DFT results

1. tetragonal RhAg2Zn3 (space group No. 123): PET-OMAD-S (machine-learned potential) cell volume per atom 14.5 Å³ per atom
2. trigonal CsLiHgF6 (space group No. 149), neutral native fluorine interstitial, 27-site supercell: DFT-PBEsol (remark: doubtful: the cells may differ in a second way, such as a distortion that only some of them made, so their differences needn't come from the stated change) density of states within about 0.4 eV of the Fermi energy 0.462 states/eV per atom